First-principles data

At the r2SCAN meta-GGA level, CrGeON (Pmc2_1) (remark: has imaginary modes) shows a softest phonon mode frequency (negative if unstable) of -199 cm^-1.

According to r2SCAN meta-GGA, ScGaF6 (Fm-3m) (remark: has imaginary modes) has a softest phonon mode frequency (negative if unstable) of -42 cm^-1, an upper limit of the phonon spectrum of 694 cm^-1 and a highest LO phonon frequency at Γ of 684 cm^-1.

According to r2SCAN meta-GGA, Ag3PS4 (P-43n) (remark: has imaginary modes) has a softest phonon mode frequency (negative if unstable) of -9 cm^-1 and an upper limit of the phonon spectrum of 526 cm^-1.

At the r2SCAN meta-GGA level, magnetoplumbite-type strontium dodecaaluminate (remark: has imaginary modes) shows a softest phonon mode frequency (negative if unstable) of -128 cm^-1, an upper limit of the phonon spectrum of 918 cm^-1 and a highest LO phonon frequency at Γ of 917 cm^-1.

At the r2SCAN meta-GGA level, Na2NpGeO6 (P4_2/m) (remark: has imaginary modes) shows a softest phonon mode frequency (negative if unstable) of -39 cm^-1, an upper limit of the phonon spectrum of 909 cm^-1 and a highest LO phonon frequency at Γ of 906 cm^-1.

At the r2SCAN+U level, Co3B7O13Br (F222) (remark: has imaginary modes) shows a softest phonon mode frequency (negative if unstable) of -40 cm^-1, an upper limit of the phonon spectrum of 1284 cm^-1 and a highest LO phonon frequency at Γ of 1254 cm^-1.

According to r2SCAN+rVV10, Rb4Cd3Cl10 (I4/mmm) (remark: has imaginary modes) has a softest phonon mode frequency (negative if unstable) of -41 cm^-1, an upper limit of the phonon spectrum of 311 cm^-1 and a highest LO phonon frequency at Γ of 292 cm^-1.

At the r2SCAN meta-GGA level, glaserite-type K3ScV2O8 (remark: has imaginary modes) shows a softest phonon mode frequency (negative if unstable) of -37 cm^-1, an upper limit of the phonon spectrum of 1011 cm^-1 and a highest LO phonon frequency at Γ of 1011 cm^-1.

According to r2SCAN meta-GGA, Sc5Rh4Si10 (P4/mbm) (remark: has imaginary modes) has a softest phonon mode frequency (negative if unstable) of -59 cm^-1 and an upper limit of the phonon spectrum of 491 cm^-1.

At the r2SCAN meta-GGA level, ZnTa2O6 (zinc tantalate) (C2/m) (remark: has imaginary modes) shows a softest phonon mode frequency (negative if unstable) of -114 cm^-1, an upper limit of the phonon spectrum of 901 cm^-1 and a highest LO phonon frequency at Γ of 901 cm^-1.

At the r2SCAN meta-GGA level, BaSrHfSnO6 (F-43m) (remark: has imaginary modes) shows a softest phonon mode frequency (negative if unstable) of -106 cm^-1 and an upper limit of the phonon spectrum of 816 cm^-1.

According to r2SCAN meta-GGA, Sr4Zr3O10 (I4/mmm) (remark: has imaginary modes) has a softest phonon mode frequency (negative if unstable) of -176 cm^-1 and an upper limit of the phonon spectrum of 851 cm^-1.

At the r2SCAN meta-GGA level, Y3Ga5TiO14 (P321) (remark: has imaginary modes) shows a softest phonon mode frequency (negative if unstable) of -71 cm^-1 and an upper limit of the phonon spectrum of 767 cm^-1.

According to r2SCAN meta-GGA, Ag3AuF6 (P21/c) (remark: has imaginary modes) has a softest phonon mode frequency (negative if unstable) of -13 cm^-1, an upper limit of the phonon spectrum of 566 cm^-1 and a highest LO phonon frequency at Γ of 566 cm^-1.

At the r2SCAN+U level, CuMg14CoO16 (Pmmm) (remark: has imaginary modes) shows a softest phonon mode frequency (negative if unstable) of -268 cm^-1, an upper limit of the phonon spectrum of 684 cm^-1 and a highest LO phonon frequency at Γ of 682 cm^-1.

According to r2SCAN meta-GGA, SrTiV2O8 (C2/m) (remark: has imaginary modes) has a softest phonon mode frequency (negative if unstable) of -49 cm^-1, an upper limit of the phonon spectrum of 1006 cm^-1 and a highest LO phonon frequency at Γ of 995 cm^-1.

At the r2SCAN meta-GGA level, Sn2P3O10 (P21/m) (remark: has imaginary modes) shows a softest phonon mode frequency (negative if unstable) of -272 cm^-1.

At the r2SCAN meta-GGA level, Ta8CN7 (Fm-3m) (remark: has imaginary modes) shows a softest phonon mode frequency (negative if unstable) of -224 cm^-1 and an upper limit of the phonon spectrum of 717 cm^-1.

At the r2SCAN meta-GGA level, TiMo3N4 (Pm-3m) (remark: has imaginary modes) shows a softest phonon mode frequency (negative if unstable) of -298 cm^-1 and an upper limit of the phonon spectrum of 601 cm^-1.

At the r2SCAN+rVV10 level, Sn4GeSe5 (I4) (remark: has imaginary modes) shows a softest phonon mode frequency (negative if unstable) of -32 cm^-1, an upper limit of the phonon spectrum of 187 cm^-1 and a highest LO phonon frequency at Γ of 170 cm^-1.

At the r2SCAN meta-GGA level, BaCuTeF (P4/nmm) (remark: has imaginary modes) shows a softest phonon mode frequency (negative if unstable) of -32 cm^-1, an upper limit of the phonon spectrum of 328 cm^-1 and a highest LO phonon frequency at Γ of 328 cm^-1.

According to r2SCAN meta-GGA, ZnAu2O4 (I4_1/a) (remark: has imaginary modes) has a softest phonon mode frequency (negative if unstable) of -15 cm^-1, an upper limit of the phonon spectrum of 671 cm^-1 and a highest LO phonon frequency at Γ of 671 cm^-1.

According to r2SCAN+rVV10, SrBiS2F (P4/nmm) (remark: has imaginary modes) has a softest phonon mode frequency (negative if unstable) of -70 cm^-1, an upper limit of the phonon spectrum of 389 cm^-1 and a highest LO phonon frequency at Γ of 389 cm^-1.

According to r2SCAN+rVV10, MnSb4SeS6 (C2/m) (remark: has imaginary modes) has a softest phonon mode frequency (negative if unstable) of -48 cm^-1, an upper limit of the phonon spectrum of 335 cm^-1 and a highest LO phonon frequency at Γ of 335 cm^-1.